Computed values

Q: What does HLE16 give for neutral interstitial Br in Rb₄AuBr₃ in Cmmm, orthorhombic (supercell of 32 atoms)?
A: The total spin moment per cell is 1 μB and the maximum atom-resolved spin moment is 0.206 μB.

Task: estimate the HSE06 result for the (10-10) face of PtNi₅ in P-3m1, trigonal (slab thickness = 4.4 Å).
Answer: net magnetic moment μ 0.87 μ_B/atom

Task: estimate the HSE06 result for C substituting for O in HfSiO4 in I41/amd (1 in 24).
Answer: theoretical ε(lowest unoccupied) − ε(highest occupied) 2.805 eV, total spin moment per cell 2 μB and maximum atom-resolved spin moment 0.771 μB

Task: estimate the HISS+SOC result for the (100) face of Nb₄N₅ in I4/m, tetragonal (slab thickness = 10.2 Å) (remark: doubtful: it includes the strain energy of another functional's geometry).
Answer: specific surface energy 2.13 J/m^2

Task: estimate the HSE06 result for Pd4In3Al in R3.
Answer: DOS within ~0.4 eV of EF 0.242 states/eV per atom

Task: estimate the PBEsol result for Ba₂PtNi in R3m, rhombohedral.
Answer: net magnetic moment μ 0.03 μ_B/atom

Task: estimate the MS-PBEl result for ZrIrSn in Pnma, orthorhombic.
Answer: DOS within ~0.4 eV of EF 0.491 states/eV per atom

Task: estimate the PBEsol result for Zr₄Fe₃RuCo₁₆ in P-43m, cubic.
Answer: formation energy from the elements -0.17 eV per atom

Q: What does r2SCAN+SOC give for Cd replacing Mg in Mg₄CuGa in I422, tetragonal (1 out of 16)?
A: The substitution energy is 0.11 eV.

Task: estimate the PBEsol result for P replacing Sb (site 2 of 4) in In₅AlAs₂Sb₄ in P1, triclinic (1 out of 12).
Answer: substitution energy -0.26 eV

Task: estimate the HSE06 result for a neutral Ta-on-Mo antisite in TaMoS3Se in P-3m1 (36-atom cell, from the pure elements) (remark: doubtful: it includes the strain energy of another functional's geometry).
Answer: formation energy -0.93 eV

Q: What does HSE06 give for the (101) surface of WGe2 in I4/mmm (12.3 Å film)?
A: The DOS within ~0.2 eV of EF is 0.323 states/eV per atom.